1. Si(110)-Cl surface, reaction P(SiH3)3(g) + Cl* → P(SiH3)2* + SiH3Cl(g) (exchange with a surface group; the two bonds swap partners) at a surface Si atom, 1.25 nm² cell: r2SCAN+rVV10 (remark: not checked against measurements; includes the strain of a crowded layer) adsorption energy before reaction (negative if bound) -0.37 eV, reaction energy (from the separated reactants to the separated products) 0.54 eV, reaction energy (from the separated reactants to the adsorbed products, before desorption) 0.32 eV, desorption energy of the gaseous product 0.21 eV
2. otherwise hydrogen-terminated Si(110) surface, reaction SiH4(g) → SiH3* + H* (dissociative adsorption; SiH3 goes to the Ge atom and H to the Si atom) at two bonded surface atoms (bare Si and bare Ge), 1.25 nm² cell: r2SCAN+rVV10 (remark: not checked against measurements) adsorption energy before reaction (negative if bound) -0.37 eV, reaction energy (from the separated reactants to the product) -2.06 eV
3. α-cristobalite SiO2(101) with 4.9 single silanols per nm², reaction O-Ru(C5H5)* + HCOOH → O-Ru(O2CH)* + CpH (co-reactant's ligand exchange; following O-H* + RuCp2 → O-Ru(C5H5)* + CpH; the grafted Ru is bonded to one O and one OH of the surface), 1.63 nm² cell: rev-vdW-DF2//r2SCAN+rVV10 (remark: not checked against measurements) adsorption energy before reaction (negative if bound) -0.98 eV
4. otherwise hydrogen-terminated Ge(110) surface, reaction NH3(g) → NH2* + H* (dissociative adsorption) at two bonded surface atoms (bare Ge and bare Ge), 1.36 nm² cell: r2SCAN+rVV10 (remark: not checked against measurements) adsorption energy before reaction (negative if bound) -1.20 eV, reaction energy (from the separated reactants to the product) -1.20 eV
5. β-Si3N4(0001) surface with 6.0 NH2 groups and 6.0 NH groups per nm², etch step (*N)2(*NH)SiF + H2O(g) → (*N)2SiF(OH)···*NH2 (H2O adding across the Si-N back bond (to *NH); biaxially strained by -2%), 1.44 nm² cell: rev-vdW-DF2//r2SCAN+rVV10 (remark: not checked against measurements) adsorption energy before reaction (negative if bound) -0.42 eV, reaction energy (from the separated reactants to the product) 0.64 eV